We ran PBEsol ΔSCF on r2SCAN+rVV10 geometries on a surface Rh atom (bonded to H and 9 Rh, and to Si of the adsorbate; 0.1 Å above the adsorbate-free surface's top heavy atom; one of 2 alike) beside reacted SiH2(NMe2)2 (split into C4H12N2Si (on Rh) and 2 × H (on Rh)) on clean Rh(111) (surface coverage 1.01 nm⁻²) (remark: its lab check passed, but had no case like this; other products may be lower) and found that its Rh 3d5/2 core-level binding energy (CLBE, Fermi-level reference, aligned to one measured peak) is 307.00 eV and its Rh 3d5/2 core-level shift with respect to the substrate line is -0.22 eV.